Formula, Space group, System, Functional, Remark, Result, measured
AgIn₃As₂Te₂, P-4m2, -, r2SCAN, without LO-TO splitting, highest optical phonon frequency at Γ 210 cm^-1, -
Sc₂Co₃PtAg₂, Fmmm, -, PBEsol, doubtful: the cell and its end members may not have kept one structure, ΔH_mix relative to ScPt₂Ag (P4/mmm) and ScCo₂Ag (P4/mmm) 14.21 meV per atom, -
YV₂Ge₂, I4/mmm, -, LDA, -, minimum optical phonon frequency ω_min at the Γ point (imaginary modes negative) 131.6 cm^-1, -
NiCu₄, I4/m, (001) plane strained biaxially by -2.4%, AM05, -, theoretical band gap 0.00 eV, "unstrained Cu0.8Ni0.2 (alloy): band gap = 0 eV (metallic, no gap)"